First-principles data

Compound  Space group  Method  Remark  Pugh's ratio B/G  Longitudinal elastic wave velocity (v_l) [km s⁻¹]  Speed of sound (transverse waves) [km s⁻¹]  Average sound velocity [km s⁻¹]  Debye characteristic temperature [K]  Glass limit of κ_lat [W/m-K]
La2PtIn3  P63/mmc  r²SCAN  metallic, and in good metals electrons carry most of the heat  1.99  3.77  2.07  2.30  236  0.52
TiNbMoRh  P4mm  r²SCAN  metallic, and in good metals electrons carry most of the heat  3.23  5.76  2.70  3.04  361  0.99
SrGa3Ge  I4mm  r²SCAN  metallic, and in good metals electrons carry most of the heat  2.59  3.89  1.97  2.20  236  0.56
Heusler CeAu2In  -  r²SCAN  metallic, and in good metals electrons carry most of the heat  4.98  3.01  1.20  1.36  143  0.38
Ni3P2Se8  P-3m1  r²SCAN+rVV10  -  2.10  2.72  1.47  1.64  170  0.38
AgZn5Ga4  R-3m  r²SCAN  metallic, and in good metals electrons carry most of the heat  3.64  3.77  1.69  1.91  225  0.63
YPd8  I4/mmm  r²SCAN  metallic, and in good metals electrons carry most of the heat  3.34  4.52  2.09  2.36  279  0.77
MnAg7  Fm-3m  r²SCAN  metallic, and in good metals electrons carry most of the heat  3.38  3.79  1.75  1.97  227  0.61
La2YScP4  P2/m  r²SCAN  metallic, and in good metals electrons carry most of the heat  1.57  5.81  3.41  3.78  389  0.84
Sc2Co3Ga  R-3m  r²SCAN  metallic, and in good metals electrons carry most of the heat  2.05  5.66  3.08  3.43  419  1.1
Sc6PTe3S2  C2/m  r²SCAN  metallic, and in good metals electrons carry most of the heat  1.57  5.64  3.31  3.67  393  0.88
SrZrSi2O7  P21/c  r²SCAN  -  1.99  6.78  3.72  4.14  519  1.4
YRhPdSn  F-43m  r²SCAN  metallic, and in good metals electrons carry most of the heat  4.09  4.33  1.86  2.10  236  0.64
YAlSn2  P4/mmm  r²SCAN  metallic, and in good metals electrons carry most of the heat  2.41  4.09  2.11  2.37  245  0.56
TaO2  I41/a  r²SCAN  -  2.62  6.15  3.09  3.47  456  1.3
Y4CPSe2  P2/m  r²SCAN  metallic, and in good metals electrons carry most of the heat  1.44  5.83  3.50  3.87  412  0.91
K3SnIrCl8  Pmn21  r²SCAN+rVV10  -  2.05  3.04  1.65  1.84  184  0.40
ordered Sr0.5Ca0.5ZnBi2  I4mm  r²SCAN+rVV10  metallic, and in good metals electrons carry most of the heat  1.96  2.90  1.60  1.78  174  0.37
MgCu2Al  Fm-3m  r²SCAN  metallic, and in good metals electrons carry most of the heat  1.90  5.81  3.23  3.60  446  1.2
trigonal FeGa2S4  -  r²SCAN+rVV10  -  1.76  4.42  2.51  2.79  306  0.71
CaMgGe  Pnma  r²SCAN  -  1.19  5.75  3.62  3.99  417  0.89
LaCoSiN  P4/nmm  r²SCAN  metallic, and in good metals electrons carry most of the heat  1.81  6.42  3.62  4.03  485  1.2
Ba4RhIr2O10  Cmc21  r²SCAN  -  2.23  4.64  2.46  2.75  333  0.88
Pr3Si2O7Cl3  P21  r²SCAN  -  1.94  5.65  3.12  3.48  411  1.0
CoAuSe2  R-3m  r²SCAN  -  2.67  4.02  2.01  2.25  248  0.61
CaRh3Ge2  P6/mmm  r²SCAN  metallic, and in good metals electrons carry most of the heat  1.87  5.70  3.18  3.54  410  1.0
Y4CoCu3  Pmm2  r²SCAN  metallic, and in good metals electrons carry most of the heat  3.12  4.07  1.93  2.17  234  0.58
Sc5Pd9Si7  P-6  r²SCAN  metallic, and in good metals electrons carry most of the heat  2.21  5.93  3.15  3.52  417  1.1
B2AsP  P-4m2  r²SCAN  -  1.01  9.28  6.06  6.64  849  2.2
VMoAs4  Cm  r²SCAN  metallic, and in good metals electrons carry most of the heat  1.40  5.94  3.59  3.97  463  1.1
MgSb2F12  P-1  r²SCAN+rVV10  -  1.30  3.58  2.20  2.43  310  0.82
FeGaGe  Fddd  r²SCAN  metallic, and in good metals electrons carry most of the heat  1.49  5.13  3.05  3.38  414  1.1